Computed values

monoclinic Ir2B3 [C2/m, No. 12], uniaxially strained by +1.5% along [001], zero transverse strain by DFT (r2SCAN) -> avg. NN distance r_NN 2.012 Å, shortest B–X distance (X in the first shell) 1.801 Å, longest B bond length in the first coordination shell 2.263 Å
Ag5Cl3I2 [Immm], +3% biaxial strain in the (001) plane, other dimensions held by DFT (PBEsol) -> avg. NN distance r_NN 2.807 Å, shortest Cl–X distance (X in the first shell) 2.750 Å, longest Cl bond length in the first coordination shell 2.945 Å
Ge2C3 [R-3m], on the lattice of Si2C3 by rVV10 -> avg. NN distance r_NN 1.759 Å, avg. 1NN shell distance (Ge site) 2.029 Å
monoclinic Sc2AlGaSiO8 [Cm, No. 8], (010) in-plane biaxial strain of +2%, no out-of-plane cell relaxation by DFT (PBEsol) -> avg. NN distance r_NN 1.888 Å, shortest Sc–X distance (X in the first shell) 1.954 Å, longest Sc bond length in the first coordination shell 2.082 Å
dhcp Al, (0001) in-plane biaxial strain of +3%, no out-of-plane cell relaxation by DFT (PBEsol) -> avg. NN distance r_NN 2.877 Å, shortest Al–X distance (X in the first shell) 2.877 Å, longest Al bond length in the first coordination shell 2.922 Å
monoclinic SnGe3Si2N8 [Pm, No. 6], (001) in-plane biaxial strain of +1.6%, no out-of-plane cell relaxation by DFT (PBEsol) -> avg. NN distance r_NN 1.812 Å, shortest Si–X distance (X in the first shell) 1.751 Å, longest Si bond length in the first coordination shell 1.830 Å
rhombohedral GeSi9 [R3m, No. 160], (0001) in-plane biaxial strain of +3%, no out-of-plane cell relaxation by DFT (LDA) -> avg. NN distance r_NN 2.373 Å, shortest Si–X distance (X in the first shell) 2.359 Å, longest Si bond length in the first coordination shell 2.418 Å
MoP [I41md], on the lattice of TaP by DFT (PBEsol) -> avg. NN distance r_NN 2.515 Å, average of the 6 shortest interatomic distances from the Mo site 2.517 Å